Within r2SCAN+rVV10, a free-standing (111) film of 5 cation layers cut from monoclinic (P21/c) Hf0.5Zr0.5O2 (Hf and Zr in alternate planes, with 4 × (O added as a peroxide) on each face per 49 Å² cell) (remark: not checked against measurements) is found to have a surface stress along the cell's 7.29 Å edge (positive if tensile) of 0.60 N/m, a surface stress perpendicular to the cell's 7.29 Å edge (positive if tensile) of -0.34 N/m and a magnitude of the shear surface stress along the cell's 7.29 Å edge of 1.56 N/m.